DFT results

optB88-vdW predicts that Pb4SSe2Te in C2/m has a ΔH_f of -0.6 eV/atom. AM05 predicts that Ca2RhCuGa in Imm2 has an electronic density of states near the Fermi level (within about 0.2 eV) of 0.505 states/eV per atom. DFT-LDA gives In4Sb3Se in I-42m a V/N of 34 A^3/atom. r2SCAN meta-GGA predicts that MgCdS2 in P3m1 (uniaxially strained by -2% along [1-100]) has a calculated energy band gap of 2.4 eV. r2SCAN meta-GGA gives In5P3Sb2 in R3m a lattice constant a of 4.356 Å, a lattice parameter c of 53.61 Å, a density of 5.149 g/cm³ and a mean NN distance of 2.612 Å. r2SCAN meta-GGA predicts that SrCaZr2N4 in P4mm has a calculated min. direct gap of 1.799 eV. SOGGA predicts that Pt3Cu in I4/mmm (remark: doubtful) has an avg. Fermi velocity v_F of 2.656 10⁵ m/s. evGW@r2SCAN gives YCuSe2 in C2/m a calculated energy band gap of 2.1 eV. DFT (PBEsol) gives LaNi4Ge in Cmmm an electronic density of states near the Fermi level (within about 0.2 eV) of 0.657 states/eV per atom, a modulus of rigidity (Hill average) of 56.57 GPa, a modulus of elasticity (Hill average) of 150.6 GPa, a polarization-averaged intraband plasma energy of 4.067 eV, a direction-averaged ρλ of 10.70 10⁻¹⁶ Ω m² and a Hill-averaged Poisson ratio of 0.332. PET-OMat-S (machine-learned potential) gives L10 AuCu a lowest zone-centre optic mode frequency (negative when imaginary) of 147.0 1/cm. DFT (PBEsol) predicts that Mo2SnN in R3m (remark: doubtful) has a ρλ figure of merit for c-axis transport of 14.83 10⁻¹⁶ Ω m². Measurements on HfS2 (P-3m1) find a band gap of 1.96 eV (indirect). r2SCANh gives HfS2 in R-3m a calculated energy band gap of 1.8 eV. MS-B86bl gives Al2NP in Pmn21 (at 12 GPa) a V/N of 14 A^3/atom. DFT (PBEsol) gives Mg3Co2Ga in P4/mmm a density of 4.843 g/cm³, a mean NN distance of 2.644 Å, a lattice constant a of 3.049 Å and an average distance from the Mg site to the atoms in its nearest-neighbour shell of 2.819 Å. vdW-DF2 predicts that Co2AlSi in Fm-3m ((110) in-plane biaxial strain of +1.6%, no out-of-plane cell relaxation) has a calculated energy band gap of 0.0 eV. In the lab, Zn2SiO4 (willemite, R-3) shows a band gap of 5.4 eV. r2SCAN meta-GGA predicts that Zn2SiO4 in Cmmm has a calculated min. direct gap of 2.638 eV.